We ran harmonic transition-state theory on rev-vdW-DF2 on Al(CH₃)₂_ads + RhCl(CO)₂_ads → Al(CH₃)₂Cl_ads + Rh(CO)₂_ads over Rh(211) (remark: this method missed its lab check on barriers; the barrier may be far too high, as the path may not begin at the reactant's lowest pose; only an estimate, as no saddle converged; further bonds break past the saddle) and found that its log10 of the forward rate constant in s⁻¹ at 200 °C, per site at unit coverages is -2.4, its log10 of the forward rate constant in s⁻¹ at 300 °C, per site at unit coverages is 0.4, its log10 of the forward rate constant in s⁻¹ at 400 °C, per site at unit coverages is 2.4 and its log10 of the reverse rate constant in s⁻¹ at 300 °C, per site at unit coverages is 0.1.

We ran harmonic transition-state theory on rev-vdW-DF2 on the reaction Mo(CH2CHCH2)Cp(CO)2* → Mo(CH2CHCH)Cp(CO)2* + H* on Mo(110) precovered with 1.7 (Cp) per nm² (1.75 nm² of surface per periodic cell) (remark: this method missed its lab check on clean surfaces' barriers; an adsorbed state may be short-lived; no saddle, as the path falls straight to the products; may be too fast, as any rise to the separated fragments isn't counted) and found that its log₁₀ of the forward rate constant kf (s⁻¹) at 200 °C is 12.4, its log₁₀ of the forward rate constant kf (s⁻¹) at 300 °C is 12.6 and its log₁₀ of the forward rate constant kf (s⁻¹) at 400 °C is 12.8.

When CH₃CH₂OH(ads) → CH₃CH₂O(ads) + H(ads) on the Ru(0001) surface is calculated with harmonic transition-state theory on rev-vdW-DF2 (remark: this method missed its lab check on barriers), the log₁₀ of the forward rate constant kf (s⁻¹) at 200 °C is 7.4, the log₁₀ of the forward rate constant kf (s⁻¹) at 300 °C is 8.4, the log₁₀ of the forward rate constant kf (s⁻¹) at 400 °C is 9.0, the log10 of the reverse rate constant in s⁻¹ at 300 °C, per site at unit coverages is 1.5 and the log10 of the reactive uptake coefficient per gas-surface collision at T = 300 °C is -1.0.

We ran harmonic transition-state theory on r²SCAN+rVV10//rev-vdW-DF2 on the reaction Co(Cp)* → Co(cyclo[CCHCHCHCH])* + H* on Co/Si-terminated CoSi(100) precovered with 13.7 Si per nm² (1.17 nm² cell) (remark: the same calculation in rev-vdW-DF2 missed its lab check on clean surfaces' barriers; the surface itself rearranges; the layer rearranges into a higher form than its reference, and a lower one may exist; the slab's lower magnetic state isn't used) and found that its log₁₀ of the forward rate constant kf (s⁻¹) at 200 °C is -5.3, its log₁₀ of the forward rate constant kf (s⁻¹) at 300 °C is -2.2 and its log₁₀ of the forward rate constant kf (s⁻¹) at 400 °C is -0.1.

When CFO(ads) → CF(ads) + O(ads) on the Ir(111) surface is calculated with harmonic transition-state theory on optB88-vdW//rev-vdW-DF2 (remark: the same calculation in rev-vdW-DF2 missed its lab check on barriers), the log₁₀ of the forward rate constant kf (s⁻¹) at 200 °C is -6.2, the log₁₀ of the forward rate constant kf (s⁻¹) at 300 °C is -2.9, the log₁₀ of the forward rate constant kf (s⁻¹) at 400 °C is -0.6 and the log10 of the reverse rate constant in s⁻¹ at 300 °C, per site at unit coverages is -2.2.

When scission of surface-bound Al(CH₃)₂ClI into surface-bound Al(CH₃)ClI and CH₃ on the Al/Sc termination of Al₃Sc(111) is calculated with harmonic transition-state theory on rev-vdW-DF2 (remark: this method missed its lab check on barriers; a lower path, on which other bonds change too, may exist; the saddle is mainly another motion than the bond's breaking), the log₁₀ of the forward rate constant kf (s⁻¹) at 200 °C is 0.7, the log₁₀ of the forward rate constant kf (s⁻¹) at 300 °C is 2.6, the log₁₀ of the forward rate constant kf (s⁻¹) at 400 °C is 3.9 and the log10 of the reverse rate constant in s⁻¹ at 300 °C, per site at unit coverages is -0.1.